DFT results

At the DFT-PBE level, KInBrI (R3m, no. 160) (at 1.5 GPa) shows an a of 4.744 Å, a unit cell dimension c of 23.38 Å, a volumetric mass density of 3.943 g/cm3 and an average nearest-neighbor distance ⟨d$_{NN}$⟩ of 3.306 Å.
At the DFT (r2SCAN) level, CaLaCu$_{4}$Ge$_{4}$ (C2/m, no. 12) (remark: doubtful: it includes the strain energy of another functional's geometry) shows a ΔH$_{f}$ of -0.50 eV/atom.
When unstrained La2O3 (P-3m1) is measured, the density is 6.51 g/cm³ (approximate). When unstrained La2O3 (hexagonal La2O3 type, P-3m1) is measured, a = 3.93, c = 6.12 Å (X-ray diffraction). At the DFT-PBE level, hexagonal lanthanum(III) oxide (+2% uniaxial strain along [1-100]) shows an a of 3.987 Å, a unit cell dimension c of 6.171 Å, a volumetric mass density of 6.478 g/cm3, an average nearest-neighbor distance ⟨d$_{NN}$⟩ of 2.441 Å, a shortest O nearest-neighbour distance of 2.376 Å and a longest center-to-vertex distance in the O coordination polyhedron of 2.841 Å.
At the r²SCAN+rVV10 level, HfTaC$_{2}$ (Cm, no. 8) (remark: doubtful: it includes the strain energy of another functional's geometry) shows a ΔH$_{f}$ of -1.00 eV/atom.
At the rev-vdW-DF2 level, InBNP (P$\bar{6}$m2, no. 187) (remark: without LO-TO splitting) shows a maximum zone-center phonon frequency (no LO-TO splitting) of 408 cm⁻¹.
At the EAM (force field) level, Ti$_{3}$Mo$_{2}$Cu$_{5}$ (P3m1, no. 156) shows a B$_{0}$ of 107 GPa.
According to DFT-PBE, Fe13Mn3 (P4/mmm) (+1.5% biaxial strain in the (001) plane) has an average DOS within approximately ±0.4 eV of the Fermi level of 1.071 states/eV per atom, a spin polarization near E$_{F}$ of 41.81 % and a highest spin moment of any atom of 2.281 Bohr magnetons.
According to PET-OMAD-S (machine-learned potential), Sc$_{6}$CdB$_{2}$Sb (P4/mmm, no. 123) (+2.4% uniaxial strain along [001]) has a strain energy of 5.493 meV atom⁻¹ and a uniaxial stress (+ tensile, − compressive) of 3.744 GPa.
At the revPBE level, Cu (Im-3m) (remark: doubtful: it includes the strain energy of another functional's geometry) shows an energy relative to fcc of 47.22 meV atom⁻¹.
At the DFT (r2SCAN) level, Hf$_{3}$ZrO$_{8}$ (P1, no. 1) (+0.75% biaxial strain in the (001) plane) shows an a of 5.062 Å, a length of lattice vector b of 5.092 Å, a unit cell dimension c of 5.213 Å, a volumetric mass density of 9.327 g/cm3, an average nearest-neighbor distance ⟨d$_{NN}$⟩ of 2.064 Å and a shortest Hf nearest-neighbour distance of 2.029 Å.
At the PET-OMat-S (machine-learned potential) level, Sr$_{2}$MgIrO$_{6}$ (Fm$\bar{3}$m, no. 225) (+2% biaxial strain in the (111) plane) shows a V/N of 13.0 A^3/atom.
According to DFT-PBE, LaIrGe3 (I4mm) (on the lattice of LaIrSi3) has an out-of-plane (c-axis) ρλ product of 16.33 10⁻¹⁶ Ω m².